First-principles data

Mg2GaPN4 [Pmn2_1, orthorhombic], Zn dopant on a Ga site by r2SCAN with HSE06 band edges (remark: further charges may be stable) -> (-/0) thermodynamic transition level above the valence band edge 0.89 eV, (-/0) thermodynamic transition level below the conduction band edge 3.16 eV
bixbyite indium oxide, vacancy-assisted diffusion of substitutional F on O sites, q=+1 by DFT (r2SCAN) (remark: r2SCAN's barrier changed by -0.48 eV from the smaller supercell to the larger, so it may not be converged in the cell's size; The final single points moved r2SCAN's barrier by +0.17 eV, so it depends on the k-points, or on which electronic state a run finds; At the lowest form or the saddle a carrier is only weakly bound, and spreads over much of the supercell; this method missed its lab check) -> migration energy for three-dimensional diffusion 1.38 eV
scandium(III) selenide (001) [Fddd, orthorhombic], top layer ScSe2, then Sc2Se2, from the bulk band edges by hybrid DFT (HSE06) -> ionization potential (IP) 5.56 eV
Ba3Si4P6 [P2_1/m, monoclinic], C dopant on a P site, 4f site at (0.29, 0.0, 0.18), at the chemical potential limit giving the lowest defect formation energy by r2SCAN with HSE06 band edges -> defect formation enthalpy with the Fermi energy at midgap 2.60 eV
GaP0.969N0.031 [F-43m], random alloy by hybrid DFT (HSE06) -> calculated band gap 2.24 eV
Ti4Mn2N [Fd-3m, cubic], neutral N vacancy, N-rich by DFT (r2SCAN) -> defect formation energy 4.12 eV
cobalt monoboride [Pnma, orthorhombic], single copper impurity atom by DFT (r2SCAN) (remark: it replaces Co; with a chemical potential of -0.57 eV for the replaced atom) -> E_sol relative to the pure solute element 0.60 eV
Sr3Ga3SbSi2O14 [P321], neutral Si vacancy, Si-rich by DFT (r2SCAN) -> ΔM_tot 0.0 μB
BaPtGa3 [I4mm], (101) surface, ending in half a plane of Ba over Ga and Pt by DFT (r2SCAN) -> E_vac − EF 2.44 eV
Ag4P2S7 (11-1) [C2/c, monoclinic], top layer Ag, then S by DFT (r2SCAN) -> γ_surf 0.24 J/m^2
ScAl3N4 [Cm], O on N's site, site 2a at 0.56 0 0.25 by hybrid DFT (HSE06) (remark: further charges may be stable) -> (0/+) thermodynamic transition level above the valence band edge 4.26 eV, (0/+) thermodynamic transition level below the conduction band edge 0.77 eV, (-/0) thermodynamic transition level above the valence band edge 4.74 eV, (-/0) thermodynamic transition level below the conduction band edge 0.29 eV
corundum (alumina), N-C pair (N_O–C_Al) by DFT (r2SCAN) (remark: C_Al–N_O(+4) has rearranged away from the named sites) -> (0/4+) thermodynamic transition level above the valence band edge 0.58 eV